First-principles data

- cubic SbSc7 (#225): r2SCAN Sb local moment -0.04 μ_B
- K4H3Br (P-3m1): HSE06 calculated E_g (direct) 4.44 eV, calculated E_g^SOC 4.27 eV
- tetragonal AgCoPd6 (#123): r2SCAN Drude plasma frequency 4.28 eV, root mean square (RMS) electron velocity on the Fermi surface 3.11 ×10⁵ m/s, ρ_0 × λ 10.8 ×10⁻¹⁶ Ω m², plasma frequency along the direction where it is lowest 3.22 eV, maximum plasma frequency 4.73 eV, ρ × λ (best axis) 9.20 ×10⁻¹⁶ Ω m²
- Sc2NiPt (Amm2): r2SCAN bare intraband plasma frequency ħω_p 4.53 eV, unscreened plasma energy (minimum over polarisation directions) 3.27 eV, first (lowest) plasmon energy 11.60 eV, −Re(ε)/Im(ε) at a wavelength of 633 nm 0.10, solar energy absorption of an opaque layer 41 %, T_vis of a 10 nm film 24 %
- monoclinic K3PuSe6Th2 (#12): r2SCAN+rVV10 NN Th–Se separation 2.95 Å, NN Pu–Se separation 3.00 Å, NN K–Se separation 3.25 Å
- Ba2Pd2Au (Immm): r2SCAN number of electrons in occupied 5p states per Ba atom 6.0, barycentre of the filled part of the Ba 5p band referenced to the Fermi energy -14.15 eV, number of electrons in occupied 4d states per Pd atom 9.6, barycentre of the filled part of the Pd 4d band referenced to the Fermi energy -2.66 eV, number of electrons in occupied 5d states per Au atom 9.8, barycentre of the filled part of the Au 5d band referenced to the Fermi energy -4.64 eV
- hexagonal Cs2Ge3O9Sn (#176): r2SCAN bulk modulus 73 GPa
- orthorhombic K2SSe2 (#36): r2SCAN+rVV10 electron effective mass 0.51 m_0
- orthorhombic CoNi3Si2 (#72): r2SCAN Drude plasma frequency 3.34 eV, root mean square (RMS) electron velocity on the Fermi surface 3.13 ×10⁵ m/s, ρ_0 × λ 14.4 ×10⁻¹⁶ Ω m², plasma frequency along the direction where it is lowest 3.20 eV, maximum plasma frequency 3.44 eV, ρ × λ (best axis) 13.7 ×10⁻¹⁶ Ω m²
- monoclinic TaW (#12): r2SCAN intensity reflection coefficient at 450 nm 51 %, intensity reflection coefficient at 550 nm 53 %, intensity reflection coefficient at 633 nm 56 %, intensity reflection coefficient at 650 nm 56 %
- trigonal CaIrP2Rh (#154): r2SCAN bulk modulus 142 GPa
- cubic IrRhSnZn (#216), iridium-193 Mössbauer spectra: r2SCAN Ir Mössbauer isomer shift with respect to iridium metal -1.31 mm/s, Ir Mössbauer ΔE_Q 0.00 mm/s